Simulation summary

When tetragonal AlZr₆Ag (P4/mmm) is calculated with HSE06, the formation enthalpy is -0.10 eV per atom. We ran r2SCAN+rVV10 on trigonal Mg₈SeTe₇ (P3m1) and found that its formation enthalpy is -1.07 eV per atom. When Ge5C (Imm2) is calculated with HSE06, the formation enthalpy is 0.33 eV per atom. We ran AM05 on La2Cu2SbP (P-6m2) and found that its formation enthalpy is -0.85 eV per atom. We ran r2SCAN+D3(BJ) on tetragonal AlCuI₄ (I4̄) and found that its formation enthalpy is -0.83 eV per atom. When Be2SnGeSb2As2 (C2) is calculated with HSE06, the formation enthalpy is -0.10 eV per atom. We ran r2SCAN+D3(BJ) on orthorhombic Au₃Cu₃As₂ (Fmmm) and found that its formation enthalpy is 0.54 eV per atom. When rhombohedral Zn₃Mg₂S₄Se (R3m) is calculated with r2SCAN, the formation enthalpy is -1.22 eV per atom.